Q: What does WC give for a P-on-O substitution (3-fold site) in Hf3O8Ti in #215 (1 out of 16) (remark: doubtful: it includes the strain energy of another functional's geometry)?
A: The substitutional energy is 8.53 eV.

Task: estimate the r2SCAN+rVV10 result for Fe5Al8 in I-43m.
Answer: density of states within about 0.4 eV of the Fermi energy 0.349 states/eV per atom, DOS spin polarization near EF -35.44 % and maximum site-projected spin moment 2.186 Bohr magnetons

Task: estimate the r2SCAN+D3(BJ) result for TaNbAgS4 in P3m1.
Answer: cell volume per atom 18.6 A^3/atom

Task: estimate the TASK result for the (010) Cd2HgSSe2 surface in #36 (7.4 Å slab).
Answer: electron affinity (EA) 3.77 eV